First-principles data

According to r2SCAN, SnGeTe₃ in Ima2 (remark: doubtful: it includes the strain energy of another functional's geometry) has a formation enthalpy of -0.06 eV per atom.